Simulation summary

We ran r2SCAN+rVV10 on hexagonal Be(0001) on top of tetragonal BaAu2O4(110) and found that its shortest distance across is 1.50 Å and its interface dipole is 0.05 eV.
When P63/mmc Hf(0001) on Pmn21 Te2SO7(110) is calculated with r2SCAN+rVV10, the shortest distance across is 1.96 Å and the interface dipole is -0.20 eV.
We ran r2SCAN+rVV10 on Im-3m Nb(100) on R-3 Y6WO12(01-12) and found that its shortest distance across is 1.98 Å and its interface dipole is 0.61 eV.
When L12 VRh3(111) on top of chalcopyrite-type CuPN2(100) is calculated with r2SCAN+rVV10, the shortest distance across is 1.84 Å and the interface dipole is 0.40 eV.
We ran r2SCAN+rVV10 on hexagonal Ti(10-11) on top of cubic Ge(100) and found that its shortest distance across is 2.54 Å and its interface dipole is -0.27 eV.
We ran r2SCAN+rVV10 on Cmc21 WP2(111) on P-3m1 TiS2(0001) and found that its shortest distance across is 2.15 Å and its interface dipole is -1.30 eV.
When I4/mcm Zr2Ni(101) on P63mc AlN(10-10) is calculated with r2SCAN+rVV10, the shortest distance across is 2.15 Å and the interface dipole is 0.18 eV.
When trigonal TiTe2(0001) on top of monoclinic As2Te3(001) is calculated with r2SCAN+rVV10, the shortest distance across is 3.32 Å and the interface dipole is 0.19 eV.
When cubic Co2MnSi(111) on top of trigonal Er2O2Se(0001) is calculated with r2SCAN+rVV10, the shortest distance across is 1.91 Å and the interface dipole is 1.10 eV.
We ran r2SCAN+rVV10 on hexagonal CrSi2(10-10) on top of cubic PbS(100) and found that its shortest distance across is 2.24 Å.
When C15 LuIr2(100) on top of perovskite CaSnO3(100) is calculated with r2SCAN+rVV10, the shortest distance across is 2.03 Å and the interface dipole is -1.05 eV.
We ran r2SCAN+rVV10 on Fm-3m ErSb(100) on I-42m Zr3GeO8(001) and found that its shortest distance across is 2.03 Å and its interface dipole is -0.18 eV.
When Fm-3m Rb2Se(111) on Fd-3m Si(111) is calculated with r2SCAN+rVV10, the shortest distance across is 2.31 Å.
We ran r2SCAN+rVV10 on P4/mmm FeNi(100) on Pnnm RuSb2(110) and found that its shortest distance across is 2.36 Å and its interface dipole is 0.07 eV.
When F-43m TiCoSb(100) on Ima2 Sr2In2O5(100) is calculated with r2SCAN+rVV10, the shortest distance across is 1.79 Å.
When hexagonal CrSi2(10-10) on top of orthorhombic GeSe(001) is calculated with r2SCAN+rVV10, the shortest distance across is 2.32 Å.